First-principles data

Gd2S3-type Y2O3 [Pnma] by HSE -> computed direct band gap 4.28 eV, computed E_g^SOC 4.27 eV; vs measured: Y2O3 (Ia-3): band gap = 5.8 eV, band gap = 5.6 eV (approximate value)
Y3CoAl3 [C2/m, No. 12] by r²SCAN -> yttrium 4d occupation number per atom 2.1, occupied Y 4d band center relative to the Fermi level -1.70 eV, cobalt 3d occupation number per atom 7.9, occupied Co 3d band center relative to the Fermi level -1.99 eV, aluminum 3p occupation number per atom 2.3, occupied Al 3p band center relative to the Fermi level -2.19 eV
ScFe4Sn [F-43m, No. 216] by r²SCAN -> mean atoms-in-molecules (AIM) charge on Sc 1.49 e, mean atoms-in-molecules (AIM) charge on Fe -0.29 e, mean atoms-in-molecules (AIM) charge on Sn -0.35 e
Rb3Sc3USe8 [R-3m, No. 166] by r2SCAN+rVV10 -> net magnetization 0.13 μB/atom